We ran optB88-vdW//r2SCAN+rVV10 on the reaction O-H* + MoO2Cl2 → O-MoO2Cl* + HCl at a full inhibitor layer of bis(dimethylamino)dimethylsilane (bound by SiMe2(NMe2)2 + H* → SiC4H12N* + C2H7N; 1.7 per nm²) on a-HfO2 (6.7 OH/nm²) (1.19 nm² cell) (remark: not checked against measurements; one patch of a glass that a learned potential made) and found that its reaction energy from the separated reactants to the separated products is -0.91 eV. We ran RPBE//r2SCAN+rVV10 on the reaction PC4H10O3* → C4H8 + PH2O3* at a full inhibitor layer of butylphosphonic acid (bound by BuPO3H2 → PC4H10O3* + ½ H2; 5.6 per nm²) on clean (100)-oriented TiN surface (1.78 nm² cell) (remark: r2SCAN+rVV10 missed its lab check on layers' densities and losses; other bonds change too; the products may lie far above their lowest places) and found that its ΔE_rxn (adsorbed products) is 0.53 eV.